| crystal | space group | system | theory | remark | ⁷⁵As isotropic hyperfine coupling constant a$_{iso}$ [MHz] | ⁷⁵As dipolar hyperfine coupling A$_{dip}$ (A∥ = A$_{iso}$ + 2A_dip) [MHz] |
|---|---|---|---|---|---|---|
| zinc blende GaAs | F$\bar{4}$3m | carbon incorporated on the arsenic sublattice complexed with a gallium-on-arsenic antisite defect, charge 0, spin 1/2, about Cs symmetry, nucleus: As with 4 Ga at 2.45 to 2.47 Å, 4.02 Å from the atom with the most spin, mean of 2 alike | DD-PBE0 on HSE06 geometries | probably depends on the cell's size; the isotropic part lacks core polarization | 26.0 | 23.2 |